Calculated properties

Si(111)(2×2) + 1.3 Cl/nm², adsorbed on the bare adatom–rest-atom surface, 1.53 nm^2 surface supercell by r2SCAN+rVV10 (remark: from a provisional projection) -> mean Cl-Si ICOHP (added Cl bonded to 1 Si) -6.74 eV, mean Cl-Si bond order ICOBI (added Cl bonded to 1 Si) 0.86
intermediate of the gas-phase ligand exchange Ru(EtCp)(dmpd) + AlCl3 → Ru(EtCp)Cl + Al(dmpd)Cl2, singlet, with both the old and the new bonds; dmpd: 2,4-dimethylpentadienyl by ωB97X-D3(BJ) -> Ru-C distance (bond that the reaction breaks) 2.15 Å, Ru-C Mayer bond order (bond that the reaction breaks) 2.02, Al-Cl distance (bond that the reaction breaks) 2.23 Å, Al-Cl Mayer bond order (bond that the reaction breaks) 0.74, Ru-Cl distance (bond that the reaction forms) 2.45 Å, Ru-Cl Mayer bond order (bond that the reaction forms) 0.50